Simulation summary

Formula	Symmetry	Method	Result
La2Ru2Ge	C2/c	DFT (r2SCAN)	nearest-neighbour Ru–Ge distance 2.59 angstrom; nearest-neighbour La–Ru distance 2.93 angstrom
ZrAs2Se	P4mm	r2SCAN+rVV10	nearest-neighbour As–As distance 2.57 angstrom; nearest-neighbour Zr–Se distance 2.80 angstrom
Y6Cu2N	P21/c	DFT (r2SCAN)	nearest-neighbour Y–N distance 2.41 angstrom; nearest-neighbour Y–Cu distance 2.78 angstrom
C16H13BF2O3	P-1	r2SCAN+rVV10	nearest-neighbour C–H distance 1.08 angstrom; nearest-neighbour C–O distance 1.31 angstrom; nearest-neighbour C–C distance 1.37 angstrom; nearest-neighbour B–F distance 1.38 angstrom
NaAg4F7	P1	DFT (r2SCAN)	nearest-neighbour Ag–F distance 2.10 angstrom; nearest-neighbour Na–F distance 2.21 angstrom
Sc6CP2S3	C2/m	DFT (r2SCAN)	nearest-neighbour Sc–C distance 2.31 angstrom; nearest-neighbour Sc–P distance 2.57 angstrom; nearest-neighbour Sc–S distance 2.58 angstrom
AuO	P21/c	DFT (r2SCAN)	nearest-neighbour Au–O distance 2.01 angstrom
TaAlB4	P6/mmm	DFT (r2SCAN)	nearest-neighbour B–B distance 1.73 angstrom; nearest-neighbour Al–B distance 2.38 angstrom; nearest-neighbour Ta–B distance 2.48 angstrom
C8H6N2O	P21/c	r2SCAN+rVV10	nearest-neighbour H–N distance 1.03 angstrom; nearest-neighbour C–H distance 1.08 angstrom; nearest-neighbour C–O distance 1.24 angstrom; nearest-neighbour C–N distance 1.30 angstrom; nearest-neighbour C–C distance 1.38 angstrom
RbTaSiS5	P-1	r2SCAN+rVV10	nearest-neighbour Si–S distance 2.10 angstrom; nearest-neighbour Ta–S distance 2.31 angstrom; nearest-neighbour Rb–S distance 3.38 angstrom
HfTi2Ni3PdAs4	Pm	DFT (r2SCAN)	nearest-neighbour Ni–As distance 2.32 angstrom; nearest-neighbour Pd–As distance 2.47 angstrom; nearest-neighbour Ti–As distance 2.48 angstrom; nearest-neighbour Hf–As distance 2.66 angstrom
RhNbO4	P2/c	DFT (r2SCAN)	nearest-neighbour Nb–O distance 1.93 angstrom; nearest-neighbour Rh–O distance 2.01 angstrom